Within DFT-r2SCAN, the inversion domain boundary of Holt's type on (10-10) in InP (P63mc) (after sliding sideways from the ideal structure) (remark: not checked against measurements) is found to have a fault energy per unit area of 471 mJ/m². dissociation of adsorbed cyclo[CCHCH(O)CHCHCH] into cyclo[CCCH(O)CHCHCH]* and H* on Mo(110) was studied in harmonic transition-state theory on r2SCAN+rVV10//rev-vdW-DF2 (remark: the same calculation in rev-vdW-DF2 missed its lab check on barriers), where its 200 °C forward rate constant, log10(k/s⁻¹) equals 2.5, its 300 °C forward rate constant, log10(k/s⁻¹) equals 4.4, its 400 °C forward rate constant, log10(k/s⁻¹) equals 5.7 and its 300 °C reverse rate constant per site at unit coverages, log10(k/s⁻¹) equals 1.9. a freestanding (011)-oriented monoclinic HfO₂ (P21/c) thin film with a thickness of 8 cation layers (HCl adsorbed on both faces, 3 per 37 Å² on each) was studied in r2SCAN+rVV10 (remark: not checked against measurements), where its average cation Bader charge in cation layer 1 from the surface (averaged over both surfaces) equals 2.62 e, its average cation Bader charge in cation layer 2 from the surface (averaged over both surfaces) equals 2.66 e, its average cation Bader charge in cation layer 3 from the surface (averaged over both surfaces) equals 2.65 e and its average cation Bader charge in cation layer 4 from the surface (averaged over both surfaces) equals 2.65 e. A Zn atom (bonded to 5 O; to 4 O without the defect; 3.40 Å from the defect) at an O vacancy (charge +2; the missing O was bonded to 2 In and 1 Zn; nearest metals In at 2.2 Å, Zn at 2.4 Å, In at 2.4 Å, In at 3.1 Å and Zn at 3.2 Å) in amorphous InGaZnO_x (In/Ga/Zn molar ratio 2/1/1) was studied in LAK on r2SCAN geometries (remark: such values missed their lab check; a learned potential made the glass), where its C_Q (e²qQ/h) of ⁶⁷Zn equals -24.7 MHz. AlMe2Cl adsorbed on bare rutile SnO2(110) (intact molecule, surface coverage 0.78 nm^-2) was studied in r2SCAN+rVV10 (remark: not checked against measurements; depends on the slab's thickness; at best metastable, as a reacted form is lower in r2SCAN+rVV10), where its adsorption energy with respect to 1/2 (AlMe2Cl)2(g) equals -2.25 eV. Within PBEsol on HSE06 geometries, Ta(Si) in Si (charge 0, spin 1/2, about D2d symmetry, nucleus: Si with 4 Si at 2.35 to 2.36 Å, 7.71 Å from the atom with the most spin, mean of 8 alike) is found to have an atomic spin population (Voronoi partitioning) of 0.002 electrons. The reaction Si-CH3 + H2 → Si-H + CH4 of one molecule with one Si-CH3 bond in methyl-terminated OSG (SiCOH) with Me/Si ≈ 0.33 (Si₃₀C₁₀O₅₅H₃₀ cell) (at one 1.83 Å bond picked for a low product, with the attacked Si bonded to 3 O and 1 C, and the leaving C to 3 H and 1 Si at angles of 110°, 111° and 112° to the bond, at the transition state) was studied in r2SCAN+rVV10 (remark: the glass is a bond-switching model; other bonds change too), where its QTAIM charge of the attacked Si center equals 3.20 e, its Bader charge q(C) of the leaving atom equals -0.58 e, its Bader effective charge of the attacking H atom from the molecule equals -0.47 e and its net atomic charge of the transferred H from Bader analysis equals 0.12 e. Within PBE0-D3(BJ)//ωB97X-D3(BJ), gaseous Cu(nacnac)(PH3) (name: (N,N'-dimethyl-2,4-pentanediiminato)(phosphine)copper) (remark: not checked against measurements) is found to have a first vertical ionization energy of 6.32 eV and an adiabatic ionization energy (AIE) of 6.22 eV. Bis(ethylbenzene)molybdenum adsorbed on a full inhibitor layer of ethanol (bound by EtOH + OH* → C2H5O* + H2O; 5.4 per nm²) on OH-terminated amorphous Al₂O₃ (7.2 OH nm⁻²) (supercell area of 1.11 nm²) was studied in transition-state theory on HSE06-D3(BJ)//r2SCAN+rVV10 (remark: not checked against measurements; crowded by its periodic images; one patch of a glass that a learned potential made; the slab has a lower form; with estimated vibrations), where its Arrhenius activation energy of molecular desorption at 250 °C equals 0.67 eV, its log10 of the rate coefficient for molecular desorption in s⁻¹ at 150 °C equals 10.5, its log10 of the rate coefficient for molecular desorption in s⁻¹ at 250 °C equals 12.0 and its log10 of the rate coefficient for molecular desorption in s⁻¹ at 350 °C equals 13.0. The (Li(Ga) + V(N)) complex in GaN (total magnetic moment 0 μB for q = +1 and 1 μB for q = 0) was studied in HSE06 + one-dimensional multiphonon theory (remark: one charge is never the lowest (negative U); such values missed their lab check badly, and real capture can be far faster), where its electron capture cross-section σn at 300 K via direct multiphonon emission, defect charge q = +1 before capture equals 1.3e-14 cm², its electron capture cross-section σn at 150 K via direct multiphonon emission, defect charge q = +1 before capture equals 5.1e-15 cm², its electron capture cross-section σn at 450 K via direct multiphonon emission, defect charge q = +1 before capture equals 2.4e-14 cm², its direct multiphonon rate coefficient for electron capture at T = 300 K into the defect with initial charge q = +1 equals 3.3e-07 cm³/s, its Eσ for electron capture near 300 K, initial charge state q = +1 equals 0.04 eV and its σp (direct multiphonon, 300 K, q = 0) equals 4.4e-16 cm². substitutional Pt on one Si site 1.5 Å below the Si-terminated IrSi(011) surface (indexed with b < a < c) was studied in rev-vdW-DF2 (remark: this method missed its lab check on pure metals; reference state: a whole plane shifted sideways, so it may depend on the slab's size), where its segregation energy E_seg with respect to the same type of site at a depth of 4.5 Å (negative if this site is favoured) equals -0.46 eV. Within r2SCAN+rVV10//rev-vdW-DF2, Cl transfer from TiCpCl3* to AlCl₂* to form TiCpCl2* and AlCl₃* on Al-terminated Al₃Ti(110) (remark: the same calculation in rev-vdW-DF2 missed its lab check; may include the slab's own magnetism; the path may rise further; only an estimate, as no saddle converged) is found to have a transition-state energy relative to the separately adsorbed reactants of 0.09 eV. Within rev-vdW-DF2, the reaction CH2C(CH2)O* → CH2C(CH)O* + H* on Cu(111) (remark: not checked against measurements) is found to have an energy change of the surface reaction, each species adsorbed on its own of 1.06 eV. the gas-phase dissociation MoOCl(OiPr) → MoCl(OiPr) + O was studied in B2GP-PLYP-D3(BJ)//ωB97X-D3(BJ) (remark: not checked against measurements), where its 0 K bond dissociation energy equals 6.96 eV. The reaction [C5H6O2]H* + Hf(NEtMe)4 → [C5H6O2]Hf(NEtMe)3* + HNEtMe (Hf(NEtMe)4 = tetrakis(ethylmethylamido)hafnium) at a full inhibitor layer of acetylacetone (enol) (bound by Hacac → C5H7O2* + ½ H2; 2.5 per nm²) on bare Ru(0001) (1.57 nm² cell, gas at 10 Pa) was studied in transition-state theory on optB88-vdW//r2SCAN+rVV10 (remark: not checked against measurements; with estimated vibrations), where its Ea for desorption of the gaseous product (Arrhenius, 250 °C) equals 0.89 eV and its log10 of the first-order rate constant for desorption of the gaseous product in s⁻¹ at 250 °C equals 7.6. Mn at the Σ5 (210)[001] symmetric tilt grain boundary of Ir (fcc) (substituted for Ir, areal solute concentration 6.05 atoms/nm²) was studied in DFT-r2SCAN, where its nearest-neighbour Mn–Ir spacing (minimum) equals 2.81 angstrom, its Bader charge on the manganese solute equals 1.04 e, its extra boundary-normal displacement of the grains compared with the clean boundary (positive = expansion) equals 0.10 angstrom and its local magnetic moment on the Mn solute equals 4.04 Bohr magnetons. Within HSE06 on r2SCAN geometries, an In atom (neighbours O at 2.06, 2.08, 2.15 and 2.27 Å; nearest metal Ga at 3.08 Å; 1.99 Å from the defect) with the most spin in its sphere at an O vacancy (charge +1; the missing O was bonded to 2 In, 1 Ga and 1 Zn; nearest metals In at 2.0 Å, Zn at 2.2 Å, Ga at 2.3 Å, In at 2.8 Å and Zn at 3.2 Å) in amorphous InGaZnO4 (remark: a learned potential made the glass; it may ionize in a larger cell; this form is never the stable one in HSE06) is found to have a l = 0 component of the spin population in the atom's PAW augmentation sphere of 0.119 electrons, an atomic p spin population (PAW sphere) of 0.068 electrons and a local d spin magnetization in the PAW sphere of 0.007 electrons. The ligand transfer O* + Hacac → O-H* + acac*, which hands acac to a top Mo atom (originally bonded to 6 O) on bare alpha-MoO₃(010) (cell area 1.29 nm²) was studied in HSE06-D3(BJ)//r2SCAN+rVV10 (remark: not checked against measurements; the slab may be too thin), where its activation energy from the adsorbed state equals 1.20 eV, its transition-state energy relative to the separated reactants equals 0.82 eV, its reverse reaction barrier equals 0.48 eV and its Ea,overall (largest rise from any state to a later one) equals 1.20 eV. Within r2SCAN on r2SCAN+rVV10 geometries, a surface O atom (bonded to 5 Mg, and to In of the adsorbate; 0.2 Å above the adsorbate-free surface's top heavy atom) beside intact adsorbed InMe3 on clean MgO(100) surface (adsorption density 0.71 nm⁻²) is found to have an initial-state Bader charge of O (no core hole) of -1.61 e and a final-state Bader charge of O, including the core-hole charge of -0.94 e. Within HSE06 on r2SCAN+rVV10 geometries, polar orthorhombic (Pca21) ZrO2 with Ba on 3.12% of the cation sites and compensating vacancies on 1.56% of the O sites (clamped to the polar phase's (001) plane at +3% biaxial strain, in its own lowest orientation, one quasi-random Zr31BaO63 cell) (remark: not checked against measurements) is found to have an energy above the polar Pca2_1 film of -25.1 meV per formula unit. the gas-phase dissociative electron attachment e⁻ + Mo(EtCp)2H → Mo(EtCp)2⁻ + H was studied in B2GP-PLYP-D3(BJ)//ωB97X-D3(BJ) (remark: not checked against measurements), where its minimum energy thermochemically required for the reaction at 0 K equals 1.93 eV. Within ωB97M-V//r2SCAN+rVV10, MoO2Cl2 adsorbed on a full inhibitor layer of hexamethyldisilazane (bound by SiMe3(NHSiMe3) + H* → SiC3H9* + SiC3H11N; 2.8 per nm²) on amorphous SiO2 with 4.1 OH per nm² (1.45 nm² cell) (remark: not checked against measurements; one patch of a glass that a learned potential made; the slab has a lower form) is found to have an E_ads of the molecule (negative = bound) of -0.47 eV. Within PBE0-D3(BJ), the gas-phase reaction RhCp(CO)(CNMe) → RhCp(CO) + CNMe (CNMe: methyl isocyanide) is found to have a Rh-C bond length to the leaving ligand in the reactant of 1.885 angstrom, a total WMBO to the leaving ligand of 0.89, a relaxed force constant of the breaking bond of 294 N/m, a net Bader charge on the leaving group in the reactant of 0.01 e and a non-ZPE-corrected dissociation energy to fragments in their unrelaxed geometries of 254 kJ mol⁻¹. Within RPBE//rev-vdW-DF2, transfer of C₂H₄ from adsorbed Rh(C₂H₄) to the Rh(111) surface, leaving a Rh adatom is found to have an activation energy from the adsorbed reactant of 0.83 eV.